Calculated properties

ZnSnBi2 (space group I-42d, tetragonal), [001] axis strained uniaxially by +1.5% by hybrid DFT (HSE06) -> density of electronic states g(E) within roughly 0.2 eV on either side of the Fermi level 0.024 states/eV per atom, energy relative to the unstrained structure 0.936 meV atom⁻¹, uniaxial normal stress (compression negative) 0.578 GPa
ScAgO2 (space group P6_3/mmc, hexagonal), biaxially strained by +1% in the (0001) plane by hybrid DFT (HSE06) -> calculated E_g^dir 3.809 eV